| Compound | Space group | Theory | ΘD (elastic) [K] | measured |
|---|---|---|---|---|
| bcc Fe | Im-3m | LDA | 555.2 | Debye temperature 470 K (α) |
| CuPt-ordered InGaP2 | R3m, #160 | PBEsol | 348.2 | - |